formula	space group	case	theory	remark	result
a-InGaZnO (In:Ga:Zn = 2:3:1)	-	O atom (bonded to 2 In and 1 Ga; 2.99 Å from the defect) at interstitial H (charge +1; as a hydroxyl; nearest metals Ga at 2.4 Å, In at 2.5 Å, Ga at 2.5 Å, Ga at 2.8 Å and Ga at 3.0 Å)	r²SCAN	not checked against measurements; a learned potential made the glass; includes a lasting rearrangement of the glass; without the cell's charged background, about 0.2 eV higher per unit of positive charge; with the core hole its sign may differ	O 1s binding energy shift in the initial-state approximation, relative to the O mean in the pristine film 0.13 eV; initial-state contribution to the O 1s binding energy shift, referenced to the same atom with no defect present -0.02 eV
InAl3As4	P-43m	interstitial C, an ordered alloy	G0W0 from r²SCAN + r²SCAN relaxation energies	a charge may not be stable; a lower state may be missing; not converged with the cell's size; not checked against measurements	E(-/2-) - E_VBM 2.26 eV
titanium diboride	P6/mmm	Li diffusion by exchange with a vacancy, occupying the Ti lattice site, associated with a missing Ti atom	RPBE on r²SCAN geometries	the same calculation in r2SCAN missed its lab check; may not be converged with the cell's size	Q at fixed vacancy concentration 5.14 eV
amorphous In-Ga-Zn oxide (In:Ga:Zn = 2:1:3)	-	O atom (bonded to 1 In and 3 Zn; 3.72 Å from the defect) at interstitial H (charge -1; as H on metal; nearest metals Zn at 1.7 Å, In at 1.9 Å, Zn at 2.9 Å, Zn at 3.4 Å and Ga at 3.5 Å)	HSE06 on r²SCAN geometries	such values missed their lab check; a learned potential made the glass; usually not the lowest form at this charge; includes a lasting rearrangement of the glass	electric quadrupole coupling constant C_Q of the O-17 nucleus -2.09 MHz
hexagonal lanthanum oxide	-	N-on-O substitution (NO), spin magnetic moments of 2 and 1 μB in charge states +3 and +2, respectively	HSE	one charge is never the lowest (negative U); the host also self-traps holes; such barriers missed their lab check, and real ones can be far lower	classical hole-capture energy barrier from the crossing of the configuration-coordinate curves, initial charge +2 0.02 eV; hole capture barrier from Marcus theory (initial charge state +2) 0.02 eV
diamond-cubic Ge	Fd-3m	Bi on Ge's site next to P on Ge's site, net spin 0 μB at charge +2 and 1 μB at charge +1	r²SCAN	one charge is never the lowest (negative U); the pair isn't bound at some charges; from an extrapolated curve; such barriers missed their lab check, and real ones can be far lower	electron capture barrier E_b (classical, CCD, initial charge state q = +2) 0.21 eV; activation barrier for capture of an electron at charge +2, Marcus model 0.09 eV; hole capture barrier from Marcus theory (initial charge state +1) 0.00 eV
α-alumina	R-3c	Tc-on-Al substitution (TcAl), charge 0, spin 1, about C1 symmetry, nucleus: O with 3 Al at 1.84 to 2.01 Å and 1 Tc at 2.05 Å, 2.05 Å from the atom with the most spin	PBEsol on HSE06 geometries	-	isotropic hyperfine parameter a for ¹⁷O -1.32 MHz; axial component of the ¹⁷O hyperfine tensor, (A∥ − A_iso)/2 -3.09 MHz; ¹⁷O quadrupole coupling constant 2.45 MHz; Voronoi atomic spin population ρ 0.040 electrons
VN	P-6m2	Rh migration by the vacancy mechanism, on V's site, paired with a vacancy of V	r²SCAN	not checked against measurements; activation energies built on it missed their lab check	E_m in the (001) plane 2.81 eV; upper bound on the barrier to 3D long-range migration, E_m 2.83 eV; peak energy of the highest impurity–vacancy exchange step, measured from the most strongly bound impurity–vacancy pair 2.81 eV
CH2CCHCHCHCCH/Rh(100) adsorption system	-	-	optB88-vdW//rev-vdW-DF2	the same calculation in rev-vdW-DF2 missed its lab check on binding energies	Gibbs adsorption energy within the harmonic approximation at 200 °C and 10 Pa -4.57 eV; Gibbs adsorption energy within the harmonic approximation at 300 °C and 10 Pa -4.21 eV; Gibbs adsorption energy within the harmonic approximation at 400 °C and 10 Pa -3.85 eV
titanium	P6_3/mmc	Ru impurity	RPBE on r²SCAN geometries	the same calculation in r2SCAN missed its lab check	activation energy for interstitial diffusion at equilibrium, referenced to the most stable site 1.66 eV
reaction Ir(C2H4)2(acac)* → Ir(C2H4)(acac)* + C2H4* on Ir(111) precovered with 2.5 acac per nm²	-	1.61 nm² cell, acac: acetylacetonate	rev-vdW-DF2	this method missed its lab check on clean surfaces' barriers; the barrier may be far too high, as the path may not begin at the reactant's lowest pose; it binds differently on the clean surface; the clean surface's value is doubtful	transition-state destabilization relative to the clean surface, both energies referenced to the gas (positive = less stable) 2.85 eV
a-InGaZnO (In:Ga:Zn = 3:1:1)	-	Zn atom (neighbours O at 1.93, 2.02 and 2.06 Å; H at 1.63 Å; nearest metal Zn at 3.20 Å; 1.63 Å from the defect) at an O vacancy holding one H (charge -1; as H on metal; the missing O was bonded to 2 In and 2 Zn; nearest metals Zn at 1.7 Å, In at 1.9 Å, Zn at 2.2 Å, In at 2.4 Å and Zn at 3.3 Å)	r²SCAN	not checked against measurements; a learned potential made the glass; it may ionize in a larger cell; metals trap two of the electrons, and in HSE06 such forms are almost never as stable as charge +1; without the cell's charged background, about 0.2 eV higher per unit of positive charge; with the core hole its sign may differ	Zn 1s binding energy shift in the initial-state approximation, relative to the Zn mean in the pristine film 0.43 eV; initial-state contribution to the Zn 1s binding energy shift, referenced to the same atom with no defect present -0.39 eV
(101) surface of α-cristobalite SiO2 with 4.9 Q³ silanols per nm²	-	reaction O-H* + Si(NMe2)4 → O-Si(NMe2)3* + HNMe2 (first ligand exchange), simulation cell of area 1.63 nm²	r²SCAN+rVV10	-	zero-point energy correction to the activation barrier from the adsorbed state 0.03 eV; ΔZPE‡ relative to the separated reactants 0.06 eV; zero-point vibrational energy (ZPVE) correction to the adsorption energy prior to reaction 0.03 eV; ZPE correction to the reaction energy from separated reactants to separated products -0.01 eV
a-InGaZnO (In:Ga:Zn = 1:4:1)	-	Zn atom (bonded to 4 O and 1 H; to 5 O without the defect; 1.97 Å from the defect) at an O vacancy holding one H (charge -1; as H on metal; the missing O was bonded to 1 In, 1 Ga and 2 Zn; nearest metals Zn at 1.9 Å, Zn at 2.0 Å, Ga at 2.2 Å, In at 2.2 Å and Ga at 3.4 Å)	r²SCAN	not checked against measurements; a learned potential made the glass; metals trap two of the electrons, and in HSE06 such forms are almost never as stable as charge +1; includes a lasting rearrangement of the glass; without the cell's charged background, about 0.2 eV higher per unit of positive charge; with the core hole its sign may differ	Zn 1s binding energy shift in the initial-state approximation, relative to the Zn mean in the pristine film 0.49 eV; initial-state contribution to the Zn 1s binding energy shift, referenced to the same atom with no defect present 0.21 eV
4H-silicon carbide	-	vacancy–F defect pair (V_Si–F_i), 4H polytype, charge -3, on the Si site with 4 C at 1.88 to 1.89 Å, atom: C with 1 F at 1.42 Å and 3 Si at 1.86 to 1.89 Å, 1.4 Å from the defect	HSE06 ΔSCF on r²SCAN geometries	such values missed their lab check	C 1s core-level shift relative to the same site in the perfect crystal 0.60 eV; C 1s core-level binding energy shift relative to the average over C sites in the perfect crystal 0.57 eV
hydroxylated monoclinic HfO2(-111), with 2.3 terminal OH and 2.3 bridging OH per nm²	-	surface O atom (bonded to Hf, and to Ta of the adsorbate; accepting an H bond from O; level with the adsorbate-free surface's top heavy atom) beside the adsorbed product of the step O-Ta(NtBu)(NEt2)2* + H2O → O-Ta(NtBu)(NEt2)(OH)* + HNEt2 (earlier: Ta(NtBu)(NEt2)3 binds at O-H and loses NEt2 as HNEt2), coverage 0.76 per nm²	r²SCAN+rVV10	the product may have lower forms	bond length d(O-Hf) 2.10 Å; O–Ta(ads) bond length 1.85 Å; H···A hydrogen-bond length (accepted from O) 2.06 Å
a-Ga-Zn-O (cation ratio Ga:Zn = 1:1)	-	O atom (bonded to 1 Ga and 3 Zn; 2.95 Å from the defect) at an O vacancy holding two H (charge 0; as two H on metals; the missing O was bonded to 2 Ga and 1 Zn; nearest metals Ga at 1.8 Å, Ga at 2.1 Å, Zn at 2.1 Å, Ga at 3.5 Å and Zn at 3.7 Å)	r²SCAN	such values missed their lab check; a learned potential made the glass	electric quadrupole coupling constant C_Q of the O-17 nucleus 3.31 MHz; quadrupolar asymmetry 0.40
zinc blende gallium arsenide	-	O–vacancy defect pair (OAs–VAs), spin magnetic moments of 0 and 1 μB in charge states +2 and +1, respectively, metastable in charge state +2	DD-r²SCAN	one charge is never the lowest (negative U); such values missed their lab check	vertical optical emission energy, conduction band to defect, charge +2 before capture 0.53 eV; vertical excitation energy from the VBM to the defect level, initial charge state +2 0.82 eV
aluminum	Fm-3m	single B-step kink (close-packed step, triangular microfacet) on (111), vicinal model: unreconstructed (17 19 9), interkink distance = 12.8 Å, terrace width = 8.2 Å, Al site average for coordination 7 within 3.41 Å	GGA-PBEsol	-	outward relaxation perpendicular to the vicinal surface relative to the bulk-terminated position -0.08 Å; average change from bulk in the lengths of bonds to neighboring atoms -1.5 %
unsupported (111) nanosheet comprising 5 cationic layers of m-ZrO2 (P21/c)	-	biaxially strained by -3%, no adsorbates	r²SCAN+rVV10	this method missed its lab check	deviation of the cation interplanar spacing d_1,2 from its bulk value (planes indexed from the surface, averaged over the two film surfaces) 0.1 %; deviation of the cation interplanar spacing d_2,3 from its bulk value (planes indexed from the surface, averaged over the two film surfaces) 1.2 %
tungsten	Im-3m	Y impurity	r²SCAN	this method missed its lab check on differences between solutes	equilibrium activation energy for diffusion by the vacancy mechanism, relative to its most stable site 5.07 eV
diplatinum silicide	I4/mmm	isolated [100] nanowire with a diameter of 0.77 nm, made, 12 atoms/cell, cell formula Pt8Si4	PBEsol on rescaled r²SCAN geometries	-	density of states at the Fermi level 1.02 states/(eV atom)
Zn(C2H5)2 adsorbed on a (110) molybdenum surface already carrying 2.3 acetylacetonate groups per square nanometer	-	1.75 nm² cell, acac: acetylacetonate	optB88-vdW//rev-vdW-DF2	the same calculation in rev-vdW-DF2 missed its lab check on clean surfaces; it may split as it lands; the layer has a lower arrangement that the search missed	adsorption energy, with more negative values meaning stronger binding -1.21 eV
zinc cluster (n = 3) on a bare MgO(100) substrate	-	lowest-lying isomer found, unreacted with the support	rev-vdW-DF2	the same calculation in r2SCAN+rVV10 missed its lab check	energy gain per atom on clustering of isolated adatoms (positive if clustering is favourable) 0.09 eV; energy to remove one atom from the cluster as an isolated adatom 0.22 eV; formation energy per metal atom (reference: bulk metal) 0.85 eV; E_bind per atom, free-atom reference (positive = stable) 0.25 eV